First-principles data

ωB97X-D3(BJ) run on transition state of the gas-phase protolysis Si(CH3)(N(CH3)2)(NH2)2 + NH3 → Si(N(CH3)2)(NH2)3 + CH4, reaction path with 2S+1 = 1 finished: length of the developing hydrogen–carbon bond = 1.57 Å, Mayer bond order between the bond-forming H and C atoms = 0.37
ωB97X-D3(BJ) run on the transition state of the gas-phase protolysis Ru(CH3)Cp(CO)2 + CH3OH → Ru(CH3O)Cp(CO)2 + CH4, singlet path, step 2 of 2 finished: r(H–C) for the bond made in the reaction = 1.10 Å, Mayer bond order of the new H–C bond made by the reaction = 0.99
ωB97X-D3(BJ) run on pre-reaction complex of the gas-phase protolysis In(CH₃)₂(NH₂) + NH₃ → In(CH₃)(NH₂)₂ + CH₄, total electron spin 0 finished: r(H–C) for the bond made in the reaction = 3.48 Å, Mayer bond order of the new H–C bond made by the reaction = 0.00
ωB97X-D3(BJ) run on the gas-phase protolysis Pt(MeCp)(CH3)(NH2)2 + NH3 → Pt(MeCp)(NH2)3 + CH4 finished: H–C internuclear separation for the new bond in the second-listed product = 1.10 Å, Mayer bond index for the H-C bond formed in the second product = 1.00
ωB97X-D3(BJ) run on product complex of the gas-phase protolysis MnCp2 + PH3 → Mn(PH2)Cp + CpH, sextet finished: r(H–C) for the bond made in the reaction = 1.10 Å, Mayer bond order of the new H–C bond made by the reaction = 0.91
ωB97X-D3(BJ) run on transition state of the gas-phase silylation Pt(CH3)2(cod) + SiH2Cl2 → Pt(SiHCl2)(CH3)(cod) + CH4, singlet path, step 1 of 2; cod: 1,5-cyclooctadiene finished: r(H–C) for the bond made in the reaction = 2.66 Å, Mayer bond order of the new H–C bond made by the reaction = 0.00